Simulation summary

compound & symmetry & case & method & remark & energy of formation [eV per atom] & experiment \\
\hline
Ba$_3$CaIr$_2$O$_8$ & No. 164 & - & r2SCAN & - & -1.94 & - \\
CsIn5S8 & C2/m & - & PBEsol & - & -0.74 & - \\
GaSbO$_4$ & No. 30 & - & AM05 & - & -1.49 & - \\
NbVSe$_4$ & No. 6 & - & rVV10 & - & -0.72 & - \\
LiLaTi$_2$O$_6$ & No. 146 & - & PBEsol & - & -3.14 & - \\
ZnPd$_2$In & No. 123 & - & PBEsol & - & -0.52 & - \\
FeAl$_2$B$_2$ & No. 127 & - & r2SCAN & - & -0.13 & - \\
Pd5Ge & C2/m & - & r2SCAN & - & -0.32 & - \\
ScCu7O12 & Im-3 & - & r2SCAN & - & -0.96 & - \\
Pd2CoIn & P4/mmm & - & HSE06 & - & -0.56 & - \\
SrZrSb & No. 139 & - & LDA & doubtful: it includes the strain energy of another functional's geometry & -0.77 & - \\
Ti4CoNi3 & P-1 & P-1 order with 38% unlike pairs & HSE06 & doubtful: it includes the strain energy of another functional's geometry & -0.31 & - \\
BaSr$_3$Pd & No. 107 & - & r2SCAN & - & -0.30 & - \\
In$_2$GaP$_2$As & No. 107 & - & LDA & - & -0.01 & - \\
InSb & No. 12 & - & PBEsol & - & 0.07 & InSb (F-43m): formation enthalpy -7.44 kcal/mol (298 K) \\
V$_3$Te & No. 121 & - & AM05 & doubtful: it includes the strain energy of another functional's geometry & 0.07 & - \\
Co3P & I-4 & - & r2SCAN & doubtful & -0.28 & - \\
Pb$_2$SnZnS$_4$ & No. 6 & - & PET-OMAD-S (machine-learned potential) & - & -0.47 & - \\
Ni$_2$FeTaO$_6$ & No. 146 & - & LAK & doubtful: it includes the strain energy of another functional's geometry & -2.18 & - \\
Ti$_3$W$_2$Rh & No. 139 & I4/mmm-type order, 67% pairs of dissimilar atoms & PBEsol & - & -0.27 & - \\
K$_2$I$_3$BrF$_2$ & No. 107 & - & PBEsol & - & -1.44 & - \\
BaSr$_2$Cu$_4$ & No. 71 & - & HSE06 & - & -0.04 & - \\
La$_2$Lu$_2$SiGeO & No. 65 & - & r2SCAN+rVV10 & - & -1.57 & - \\
Na2LaYSe4 & P2/m & - & HSE06 & - & -1.95 & - \\
WMo$_2$Se$_2$Te$_4$ & No. 156 & - & LDA & - & -0.38 & - \\
LiLa$_2$AgO$_2$S$_2$ & No. 115 & - & SevenNet-l3i5 (machine-learned potential) & - & -2.25 & - \\
Hf$_2$TiWC$_4$ & No. 12 & - & LAK & doubtful: it includes the strain energy of another functional's geometry & -0.76 & - \\
B2 CoFe & - & - & PBEsol & - & -0.03 & - \\
HfTaW$_2$Ge$_2$ & No. 99 & - & LDA & - & -0.21 & - \\
Cu$_2$HgGeTe$_4$ & No. 39 & - & r2SCAN & - & -0.10 & - \\
GaAl$_2$N$_3$ & No. 38 & - & PET-MAD-S 1.6 (machine-learned potential) & - & -1.15 & - \\
ScHf2TiC4 & P2/m & - & PBEsol & - & -0.79 & - \\